amorphous InGaZnO_x (In/Ga/Zn molar ratio 3/2/1), O atom (bonded to 3 In and 1 Ga at 1.95 to 2.37 Å), pristine, quenched model 1 | HSE06 on r²SCAN geometries (remark: such values missed their lab check; a learned potential made the glass) | C_Q(¹⁷O) 2.27 MHz
low-density a-InGaZnO₄ model with ρ = 4.75 g·cm⁻³, O atom (bonded to 1 In, 1 Ga and 1 Zn; 2.79 Å from the defect) at an O vacancy holding one H (charge +1; as H on metal; the missing O was bonded to 2 In and 1 Ga; nearest metals Ga at 1.8 Å, In at 2.3 Å, In at 2.7 Å, Zn at 3.2 Å and In at 3.5 Å) | r2SCAN (remark: such values missed their lab check; a learned potential made the glass) | C_Q(¹⁷O) 5.60 MHz | quadrupolar asymmetry 0.37
amorphous InGaZnO_x (In/Ga/Zn molar ratio 2/1/3), O atom (bonded to 1 Ga and 2 Zn; to 1 In, 1 Ga and 1 Zn without the defect; 2.42 Å from the defect) at interstitial H (charge -1; as H on metal; nearest metals In at 1.7 Å, Ga at 2.6 Å, Zn at 2.7 Å, Ga at 2.8 Å and Zn at 3.1 Å) | r2SCAN (remark: such values missed their lab check; a learned potential made the glass; usually not the lowest form at this charge; includes a lasting rearrangement of the glass) | C_Q(¹⁷O) 4.41 MHz | quadrupolar asymmetry 0.66
Ga₂O₃ in the amorphous state, O atom (bonded to 3 Ga; 3.07 Å from the defect) at an O vacancy holding one H (charge -1; as H on metal; the missing O was bonded to 4 Ga; nearest metals Ga at 1.9 Å, Ga at 2.1 Å, Ga at 2.2 Å, Ga at 2.3 Å and Ga at 3.2 Å) | r2SCAN (remark: such values missed their lab check; a learned potential made the glass; metals trap two of the electrons, and in HSE06 such forms are almost never as stable as charge +1) | C_Q(¹⁷O) 4.48 MHz | quadrupolar asymmetry 0.45
amorphous In2O3, O atom (neighbours In at 2.15 Å (which has 5 O), In at 2.17 Å (5 O), In at 2.25 Å (5 O), In at 2.37 Å (6 O); 3.68 Å from the defect) at an O vacancy holding one H (charge -1; as H on metal; the missing O was bonded to 3 In; nearest metals In at 2.1 Å, In at 2.4 Å, In at 2.5 Å, In at 3.2 Å and In at 3.6 Å) | LAK on r²SCAN geometries (remark: such values missed their lab check; a learned potential made the glass; it may ionize in a larger cell; metals trap two of the electrons, and in HSE06 such forms are almost never as stable as charge +1; includes a lasting rearrangement of the glass) | C_Q(¹⁷O) 3.04 MHz | quadrupolar asymmetry 0.69
indium zinc oxide (amorphous, 1 In per 2 Zn), O atom (bonded to 1 In and 3 Zn at 1.97 to 2.20 Å), pristine, quenched model 1 | HSE06 on r²SCAN geometries (remark: such values missed their lab check; a learned potential made the glass) | C_Q(¹⁷O) -1.97 MHz
amorphous InGaZnO_x (In/Ga/Zn molar ratio 1/2/1), O atom (bonded to 1 In and 2 Ga; 2.96 Å from the defect) at an O vacancy holding two H (charge 0; as two H on metals; the missing O was bonded to 1 In, 2 Ga and 1 Zn; nearest metals Zn at 1.9 Å, Ga at 2.0 Å, In at 2.2 Å, Ga at 3.0 Å and Ga at 3.2 Å) | r2SCAN (remark: such values missed their lab check; a learned potential made the glass; includes a lasting rearrangement of the glass) | C_Q(¹⁷O) 4.37 MHz | quadrupolar asymmetry 0.35
amorphous In-Zn oxide (In:Zn = 1:1), O atom (bonded to 3 In and 1 Zn; 3.94 Å from the defect) at an O vacancy (charge +2; the missing O was bonded to 1 In and 3 Zn; nearest metals Zn at 1.9 Å, In at 2.1 Å, Zn at 2.2 Å, Zn at 3.1 Å and Zn at 3.2 Å) | LAK on r²SCAN geometries (remark: such values missed their lab check; a learned potential made the glass) | C_Q(¹⁷O) -2.44 MHz
amorphous InGaZnO_x (In/Ga/Zn molar ratio 4/1/1), O atom (bonded to 2 In and 1 Ga; 2.47 Å from the defect) at an O vacancy holding one H (charge +1; as H on metal; the missing O was bonded to 3 In and 1 Ga; nearest metals In at 2.2 Å, In at 2.2 Å, In at 2.3 Å, Ga at 2.4 Å and In at 3.1 Å) | LAK on r²SCAN geometries (remark: such values missed their lab check; a learned potential made the glass) | C_Q(¹⁷O) 5.25 MHz
amorphous In-Ga-Zn oxide (In:Ga:Zn = 2:2:1), O atom (bonded to 1 In and 3 Ga at 1.90 to 2.29 Å), defect-free, quenched sample 5 | r²SCAN with semicore states (remark: such values missed their lab check; a learned potential made the glass) | C_Q(¹⁷O) -1.51 MHz
amorphous InGaZnO_x (In/Ga/Zn molar ratio 1/1/2), O atom (bonded to 1 In and 3 Zn; 2.99 Å from the defect) at an O vacancy (charge +2; the missing O was bonded to 1 In and 3 Zn; nearest metals Zn at 2.0 Å, Zn at 2.0 Å, Zn at 2.3 Å, In at 2.4 Å and In at 3.3 Å) | r2SCAN (remark: such values missed their lab check; a learned potential made the glass; includes a lasting rearrangement of the glass; the sign means little, as η is near 1) | C_Q(¹⁷O) -2.28 MHz | quadrupolar asymmetry 0.97
amorphous InGaZnO_x (In/Ga/Zn molar ratio 10/1/1), O atom (bonded to 3 In at 2.03 to 2.18 Å), pristine, quenched model 3 | r2SCAN (remark: such values missed their lab check; a learned potential made the glass) | C_Q(¹⁷O) 4.11 MHz | quadrupolar asymmetry 0.52
indium gallium oxide (amorphous, 2 In per 1 Ga), O atom (bonded to 3 In and 1 Ga; 3.86 Å from the defect) (the higher in coupling of 2 such) at interstitial H (charge -1; as a hydroxyl; nearest metals Ga at 2.3 Å, In at 2.6 Å, Ga at 2.7 Å, In at 3.0 Å and Ga at 3.5 Å) | r2SCAN (remark: such values missed their lab check; a learned potential made the glass; it may ionize in a larger cell; metals trap two of the electrons, and in HSE06 such forms are almost never as stable as charge +1; includes a lasting rearrangement of the glass) | C_Q(¹⁷O) 3.04 MHz | quadrupolar asymmetry 0.39
indium gallium oxide (amorphous, 1 In per 2 Ga), O atom (bonded to 2 In and 1 Ga; 3.58 Å from the defect) at interstitial H (charge -1; as a hydroxyl; nearest metals In at 2.4 Å, In at 2.7 Å, In at 2.7 Å, In at 2.8 Å and In at 3.0 Å) | HSE06 on r²SCAN geometries (remark: such values missed their lab check; a learned potential made the glass; it may ionize in a larger cell; metals trap two of the electrons, and in HSE06 such forms are almost never as stable as charge +1; includes a lasting rearrangement of the glass) | C_Q(¹⁷O) 4.09 MHz
amorphous InGaZnO_x (In/Ga/Zn molar ratio 2/1/2), O atom (bonded to 2 In and 2 Zn at 1.96 to 2.25 Å), pristine, quenched model 1 | r²SCAN with semicore states (remark: such values missed their lab check; a learned potential made the glass) | C_Q(¹⁷O) -2.79 MHz
gallium zinc oxide (amorphous, 1 Ga per 1 Zn), O atom (bonded to 3 Ga; 3.17 Å from the defect) at interstitial H (charge -1; as a hydroxyl; nearest metals Ga at 2.4 Å, Zn at 2.4 Å, Ga at 2.7 Å, Ga at 2.8 Å and Ga at 2.8 Å) | HSE06 on r²SCAN geometries (remark: such values missed their lab check; a learned potential made the glass; metals trap two of the electrons, and in HSE06 such forms are almost never as stable as charge +1; includes a lasting rearrangement of the glass) | C_Q(¹⁷O) 5.30 MHz